First-principles data

r2SCAN+rVV10 run on amorphous Si3N4 with surface concentrations [F] = 4.3 nm⁻² and [NH] = 4.3 nm⁻², etch step (*N)3SiF + HF(g) + NH3(g) → (*N)2SiF2 + *NH + NH3(g) (HF breaking the Si-N back bond, with NH3 as the proton's relay), reacting Si: initial d(Si-F) = 1.58 Å, d(Si-N) = 1.73, 1.77, 1.80 Å, 1.80 Å bond broken, 1.16 nm² supercell (remark: one patch of a glass that a learned potential made; one site of one small amorphous model; the saddle covers only a later part of the step; the surface is metastable, as it has a lower form) finished: zero-point correction to the activation barrier (from the start of the path) = -0.05 eV, ΔE_ZPE of the transition state vs. separated reactants = 0.21 eV
r2SCAN+rVV10 run on α-cristobalite SiO2(101) slab with 4.9 single Si–OH groups per square nanometer of surface, reaction O-GaEt(OH)* + H2O → O-Ga(OH)2* + C2H6 (co-reactant's ligand exchange; following O-H* + GaEt3 → O-GaEt2* + C2H6 and then O-GaEt2* + H2O → O-GaEt(OH)* + C2H6; the grafted Ga is bonded to one O and one OH of the surface), simulation cell of area 1.63 nm² finished: zero-point energy correction to the activation barrier from the adsorbed state = -0.18 eV, change in zero-point energy from the separated reactants to the transition state = -0.04 eV, ΔZPE (separated reactants → separated products) = 0.06 eV